Computed values

- ordered NaTa₀.₅Nb₀.₅O₃ (R3, rhombohedral): r2SCAN volume per atom 11.9 A^3/atom
- Au₂SnSb(112̄0) (R3̄m, rhombohedral), film 14.2 angstroms in thickness: HSE06 (remark: doubtful: it includes the strain energy of another functional's geometry) surface energy per unit area 0.60 J/m²
- Ti2GeO6 (C222): HSE06 (remark: doubtful: it includes the strain energy of another functional's geometry) ΔH_mix relative to TiO₂ (P6222) and GeO₂ (P6222) -19.26 meV atom⁻¹
- AuAg₃(110) (Cmcm, orthorhombic), film 9.9 angstroms in thickness: rMS-RPBEl WF 4.11 eV